DFT results

We ran DFT-PBEsol on As substituting for Ge in YCo2Ge2 (I4/mmm) (1 in 10) (remark: doubtful: the average over energy may be far from the value at the Fermi level itself, and can even change the other way) and found that its density of electronic states g(E) within roughly 0.4 eV on either side of the Fermi level is 0.706 states/eV per atom.
We ran WC on ZrTi$_2$N$_3$ (P$\bar{3}$m1, #164) and found that its density of electronic states g(E) within roughly 0.4 eV on either side of the Fermi level is 0.383 states/eV per atom.